Calculated properties

PBEsol on HSE06 geometries gives Li on Zn's site next to N on O's site in InGaZnO4 (P2/m) (Ga and Zn ordered in rows, charge +3, spin 1/2, on the O site with 2 Ga and 2 Zn at a mean 1.99 Å, about C1 symmetry, nucleus: O with 1 N at 1.38 Å and 2 Ga at 2.00 to 2.11 Å, 1.38 Å from the atom with the most spin) a ¹⁷O Fermi contact term of -4.55 MHz, an electron–nuclear dipolar coupling constant T for ¹⁷O (A∥ = A_iso + 2T) of -20.2 MHz, a ¹⁷O nuclear quadrupole coupling e²Qq/h of -11.1 MHz and a N↑ − N↓ in the atom's Voronoi cell of 0.114 electrons.
DD-PBE0 on HSE06 geometries gives a substitutional C impurity at the O site complexed with an O-site vacancy in α-Al2O3 (charge +1, spin 1/2, about C1 symmetry, nucleus: O with 4 Al at 1.81 to 2.06 Å, 2.55 Å from the atom with the most spin) a ¹⁷O Fermi contact term of -16.1 MHz, an electron–nuclear dipolar coupling constant T for ¹⁷O (A∥ = A_iso + 2T) of -4.18 MHz, a ¹⁷O nuclear quadrupole coupling e²Qq/h of 2.43 MHz and a N↑ − N↓ in the atom's Voronoi cell of 0.022 electrons.
HSE06 hybrid DFT gives Mg on Hf's site next to a vacancy of O in monoclinic HfO2 (P21/c) (charge -1, spin 1/2, on the O site with 3 Hf at a mean 2.08 Å, about C1 symmetry, nucleus: O with 2 Hf at 1.98 to 2.07 Å and 1 Mg at 2.03 Å, 3.94 Å from the atom with the most spin) a ¹⁷O Fermi contact term of -8.67 MHz, an electron–nuclear dipolar coupling constant T for ¹⁷O (A∥ = A_iso + 2T) of -1.10 MHz, a ¹⁷O nuclear quadrupole coupling e²Qq/h of 0.59 MHz, an EFG asymmetry (Vxx − Vyy)/Vzz of 0.85, a N↑ − N↓ in the atom's Voronoi cell of 0.020 electrons and a s-orbital spin population in the atom's PAW sphere of 0.001 electrons.
PBEsol on HSE06 geometries predicts that a Ga-site vacancy complexed with an interstitial H atom in β-Ga2O3 (charge -1, spin 1/2, on the Ga site with 4 O at a mean 1.84 Å, about Cs symmetry, nucleus: O with 4 Ga at 1.87 to 2.09 Å, 2.74 Å from the atom with the most spin, mean of 2 alike) has a ¹⁷O Fermi contact term of -2.08 MHz, an electron–nuclear dipolar coupling constant T for ¹⁷O (A∥ = A_iso + 2T) of -7.09 MHz, a ¹⁷O nuclear quadrupole coupling e²Qq/h of -2.19 MHz and a N↑ − N↓ in the atom's Voronoi cell of 0.041 electrons.
r2SCAN on HSE06 geometries predicts that a substitutional Ir impurity at the Si site in α-quartz SiO2 (charge +2, spin 1/2, about C2 symmetry, nucleus: O with 2 Si at 1.58 to 1.63 Å, 3.89 Å from the atom with the most spin, mean of 2 alike) (remark: in a test radical the isotropic part was over 25% off the all-electron value) has a ¹⁷O Fermi contact term of -0.54 MHz and an electron–nuclear dipolar coupling constant T for ¹⁷O (A∥ = A_iso + 2T) of -1.13 MHz.
DD-PBE0 on HSE06 geometries gives an interstitial H atom in rutile (TiO2) (charge 0, spin 1/2, about C1 symmetry, nucleus: O with 3 Ti at 1.89 to 2.05 Å, 2.05 Å from the atom with the most spin) a ¹⁷O Fermi contact term of 2.93 MHz, an electron–nuclear dipolar coupling constant T for ¹⁷O (A∥ = A_iso + 2T) of -1.55 MHz and a N↑ − N↓ in the atom's Voronoi cell of 0.013 electrons.
DD-PBE0 on HSE06 geometries gives a substitutional Ti impurity at the In site complexed with an In-site vacancy in cubic In2O3 (charge -1, spin 1/2, on the In site with 6 O at a mean 2.18 Å and the In site with 6 O at a mean 2.19 Å, about C1 symmetry, nucleus: O with 4 In at 2.17 to 2.25 Å, 2.72 Å from the atom with the most spin) (remark: this charge is never the stable one) a ¹⁷O Fermi contact term of -4.48 MHz, an electron–nuclear dipolar coupling constant T for ¹⁷O (A∥ = A_iso + 2T) of -8.91 MHz, a ¹⁷O nuclear quadrupole coupling e²Qq/h of 1.94 MHz and a N↑ − N↓ in the atom's Voronoi cell of 0.047 electrons.
DD-PBE0 on HSE06 geometries predicts that a substitutional La impurity at the Zr site in ordered Hf0.5Zr0.5O2 (#7) (polar orthorhombic phase, Hf and Zr in alternate (001) planes, charge 0, spin 1/2, about C1 symmetry, nucleus: O with 1 Hf at 2.08 Å, 1 O at 2.08 Å, 1 Zr at 2.12 Å and 1 La at 2.32 Å, with the most spin) (remark: a lower, rearranged state exists) has a ¹⁷O Fermi contact term of -54.8 MHz, an electron–nuclear dipolar coupling constant T for ¹⁷O (A∥ = A_iso + 2T) of -85.2 MHz, a ¹⁷O nuclear quadrupole coupling e²Qq/h of -8.79 MHz and a N↑ − N↓ in the atom's Voronoi cell of 0.518 electrons.
HSE06 hybrid DFT gives a Si-site vacancy in zircon-type ZrSiO4 (charge -3, spin 1/2, about Cs symmetry, nucleus: O with 2 Zr at 1.91 to 1.98 Å, 2.62 Å from the atom with the most spin) (remark: this charge is never the stable one) a ¹⁷O Fermi contact term of -6.85 MHz, an electron–nuclear dipolar coupling constant T for ¹⁷O (A∥ = A_iso + 2T) of -3.03 MHz, a ¹⁷O nuclear quadrupole coupling e²Qq/h of 1.93 MHz, an EFG asymmetry (Vxx − Vyy)/Vzz of 0.02, a N↑ − N↓ in the atom's Voronoi cell of 0.014 electrons and a s-orbital spin population in the atom's PAW sphere of 0.001 electrons.
PBEsol on HSE06 geometries predicts that a substitutional Pt impurity at the Zn site in ZnO (charge +1, spin 1/2, about Cs symmetry, nucleus: O with 3 Zn at 1.93 to 2.03 Å and 1 Pt at 2.03 Å, 2.03 Å from the atom with the most spin, mean of 2 alike) has a ¹⁷O Fermi contact term of -5.59 MHz, an electron–nuclear dipolar coupling constant T for ¹⁷O (A∥ = A_iso + 2T) of -8.23 MHz, a ¹⁷O nuclear quadrupole coupling e²Qq/h of -3.70 MHz and a N↑ − N↓ in the atom's Voronoi cell of 0.050 electrons.
PBEsol on HSE06 geometries predicts that an O self-interstitial in bixbyite Y2O3 (charge -1, spin 1/2, about C1 symmetry, nucleus: O with 4 Y at 2.24 to 2.34 Å and 1 O at 2.29 Å, 2.29 Å from the atom with the most spin) (remark: this charge is never the stable one) has a ¹⁷O Fermi contact term of -38.5 MHz, an electron–nuclear dipolar coupling constant T for ¹⁷O (A∥ = A_iso + 2T) of -44.0 MHz, a ¹⁷O nuclear quadrupole coupling e²Qq/h of -4.07 MHz and a N↑ − N↓ in the atom's Voronoi cell of 0.286 electrons.
PBEsol on HSE06 geometries predicts that a vacancy of O next to a vacancy of O in HfSiO4 (I41/amd) (charge +1, spin 1/2, about C2v symmetry, nucleus: O with 1 Si at 1.66 Å and 2 Hf at 2.13 to 2.28 Å, 1.66 Å from the atom with the most spin, mean of 2 alike) has a ¹⁷O Fermi contact term of -0.38 MHz, an electron–nuclear dipolar coupling constant T for ¹⁷O (A∥ = A_iso + 2T) of -5.17 MHz, a ¹⁷O nuclear quadrupole coupling e²Qq/h of -2.45 MHz and a N↑ − N↓ in the atom's Voronoi cell of 0.032 electrons.